First-principles data

α-cristobalite SiO2(101) with 4.9 single silanols per nm², band of the O-H stretch of hydrogen-bonded OH bonded to Si (2 modes per cell) at the reacting site before the step Hf-O-H* + InMe3 → Hf-O-InMe2* + CH4 (earlier: HfCl4 binds at O-H and loses Cl as HCl, then H2O replaces the grafted group's Cl with OH, releasing HCl (three times)), 1.6 nm² cell by r²SCAN+rVV10 (remark: not checked against measurements) -> infrared intensity (per cell, field normal to the surface) 440 km/mol
transition state for the insertion reaction VOCl$_{3}$ + SiF$_{2}$ → VO(SiClF$_{2}$)Cl$_{2}$ in the gas phase, reaction path with spin multiplicity 1 by ωB97X-D3(BJ) -> magnitude of the imaginary frequency 111 cm-1, total Hirshfeld charge on the first reactant's atoms 0.03 e
Al(C$_{2}$H$_{5}$)Cl$_{2}$* → Al(C$_{2}$H$_{5}$)Cl* + Cl* on η2-CuAl(001) (Al/Cu-terminated, axis convention b < c < a) by optB88-vdW//rev-vdW-DF2 (remark: the same calculation in rev-vdW-DF2 missed its lab check) -> activation barrier from the adsorbed reactant 0.45 eV, energy of the transition state relative to the gas-phase reactant -1.78 eV
freestanding rutile-type GeO$_{2}$ (P42/mnm) nanosheet with (100) faces and a thickness of 6 cation layers, cell: 2×2, cell area: 51 Å², H$_{2}$O uptake: 5 per face per cell by one-shot HSE06 on r²SCAN+rVV10 orbitals and geometries (remark: this method missed its lab check; some molecules are loosely bound and turn easily; sensitive to the arrangement of H; the k-mesh can miss a band edge) -> ionisation energy (from the bulk band edge, mean of both faces) 7.46 eV